Simulation summary

According to ωB97X-D3(BJ), the gas-phase protolysis In(CH3)I2 + HI → InI3 + CH4 has a newly formed In–I bond distance in product 1 of 2.60 Å, a MBO(In–I) for the new bond in the first product of 1.11, a Hirshfeld charge q(In) in the first product of 0.42 e, a H-C bond length in the second product (bond formed by the reaction) of 1.10 Å and a Mayer bond order between the newly bonded H and C atoms in the second product of 1.00.